According to N12-SX, Ag2FeCuAs2O8 in P-4 has a net magnetization of 0.36 μB per atom.
According to DFT-PBEsol, the (10-11) surface of NaMnCl3 in R-3 (21.6 Å film) has a net magnetization of 1.00 μB per atom.
According to DFT-r2SCAN, a (100) slab of GdMnO3 in Pnma (11.1 Å slab) (remark: not the ground state) has a net magnetization of 2.20 μB per atom.
At the HISS level, a (001) slab of CrAsTe in P213 (9.4 Å slab) shows a net magnetization of 1.00 μB per atom.
At the rMS-RPBEl level, the (11-20) surface of RbCrF6 in R-3 (7.5 Å film) shows a net magnetization of 0.12 μB per atom.
At the DFT-PBEsol level, the (10-10) surface of RuIr2Co2 in P-3m1 (4.6 Å film) shows a net magnetization of 0.74 μB per atom.
According to DFT-HSE06, delta-Mn2GeO4 (remark: not the ground state) has a net magnetization of 1.43 μB per atom.
At the DFT-HSE06 level, a (10-10) slab of Sc3RuCo2Sn3 in P-62m (6.4 Å slab) shows a net magnetization of 0.05 μB per atom.
According to HISS, a (110) slab of Pd5Ni in P4/mmm (3.8 Å slab) has a net magnetization of 0.51 μB per atom.
According to HSEsol, the (0001) surface of Fe2Ga3 in P-3m1 (19.5 Å film) has a net magnetization of 1.06 μB per atom.
According to r2SCAN+D3(BJ)-ATM, a (010) slab of Ba2RuO2Se2 in C2/m (10.0 Å slab) has a net magnetization of 0.29 μB per atom.
According to BEEF-vdW, the (100) surface of Zr2TiGa2 in P4/mbm (10.5 Å film) has a net magnetization of 0.42 μB per atom.
At the DFT-PBEsol level, a (100) slab of Zr3Fe in Cmcm (4.9 Å slab) shows a net magnetization of 0.21 μB per atom.
According to DFT-PBEsol, a (11-20) slab of BaNbRhO6 in P312 (7.9 Å slab) has a net magnetization of 0.07 μB per atom.
At the DFT-HSE06 level, a (111) slab of Rb2MnI6 in Fm-3m (12.8 Å slab) shows a net magnetization of 0.33 μB per atom.
At the HSE12 level, a (10-10) slab of MnNi3Zn2 in P-3m1 (3.5 Å slab) shows a net magnetization of 0.96 μB per atom.